Task: estimate the DFT (PBEsol) result for Ta lattice sites left vacant at random in tantalum nitride in Fm3̄m, #225 (5.8 defects per 100 lattice sites, i.e. 12% of the Ta sublattice) (remark: the perfect host distorts too).
Answer: shortest distance from Ta to the nearest Ta 2.73 Å, shortest distance from Ta to the nearest N 1.85 Å and shortest distance from N to the nearest N 2.80 Å